We ran DFT-PBEsol on O6SnTeZn (P312) and found that its hole effective mass mh* harmonically averaged over directions is 3.343 m_e, its Voigt–Reuss–Hill shear modulus is 47.60 GPa, its Young's modulus (Voigt–Reuss–Hill average) is 127.4 GPa, its C11 is 271.4 GPa and its C12 is 141.8 GPa. When InN2Sc (R-3m) is calculated with BLYP, the hole effective mass mh* harmonically averaged over directions is 0.440 m_e. We ran DFT-PBEsol on BeS2Zn (P-4m2) and found that its hole effective mass mh* harmonically averaged over directions is 0.433 m_e, its Voigt–Reuss–Hill shear modulus is 46.60 GPa, its Young's modulus (Voigt–Reuss–Hill average) is 118.8 GPa, its C11 is 157.2 GPa and its C12 is 36.13 GPa. When As4MgSi2Zn (Pc) is calculated with r2SCAN+D3(BJ), the hole effective mass mh* harmonically averaged over directions is 0.279 m_e. When Ag2Cl3Na (I4/mmm) is calculated with DFT (LDA), the hole effective mass mh* harmonically averaged over directions is 0.637 m_e. We ran DFT-PBEsol on AlBr6Rb (P1) (remark: doubtful) and found that its hole effective mass mh* harmonically averaged over directions is 3.591 m_e. When GeP6Si5 (Cm) is calculated with r2SCAN+D3(BJ), the hole effective mass mh* harmonically averaged over directions is 0.380 m_e, the frequency of the highest optical mode at Γ in the computed cell is 556.4 1/cm and the E_mix (ref. SiP and GeP, both R-3m) is 1.585 meV/atom. When Mg2CdHgZnTe5 (Cm) is calculated with DFT-r2SCAN, the hole effective mass mh* harmonically averaged over directions is 0.293 m_e, the Voigt–Reuss–Hill shear modulus is 15.27 GPa, the Young's modulus (Voigt–Reuss–Hill average) is 40.69 GPa, the VRH Poisson's ratio is 0.333 and the longitudinal wave velocity of the polycrystalline aggregate is 3.384 km s⁻¹. When O9PbSn4 (C2) is calculated with DFT (LDA), the hole effective mass mh* harmonically averaged over directions is 2.206 m_e. We ran r2SCAN+D4+SOC on RbAgZnS2 (C2/c) and found that its hole effective mass mh* harmonically averaged over directions is 0.449 m_e. We ran HSE03 on SSeSn4Te2 (R3m) (remark: doubtful: the gap is so narrow that the bands may be inverted) and found that its hole effective mass mh* harmonically averaged over directions is 0.158 m_e. When Ba2AuAs (R-3m) is calculated with DFT-PBEsol (remark: doubtful), the hole effective mass mh* harmonically averaged over directions is 0.905 m_e. When BaFNaSe (P4/nmm) is calculated with DFT-PBEsol, the hole effective mass mh* harmonically averaged over directions is 0.878 m_e, the Voigt–Reuss–Hill shear modulus is 21.20 GPa, the Young's modulus (Voigt–Reuss–Hill average) is 54.06 GPa, the C11 is 77.31 GPa and the C12 is 18.29 GPa. When RbMgAs3O6 (R3) is calculated with r2SCAN-L, the hole effective mass mh* harmonically averaged over directions is 2.226 m_e. We ran DFT (LDA) on AgAlSiTe4 (I-4) and found that its hole effective mass mh* harmonically averaged over directions is 0.236 m_e. We ran DFT-r2SCAN on Cd3Zn2Se4Te (Imm2) and found that its hole effective mass mh* harmonically averaged over directions is 0.530 m_e.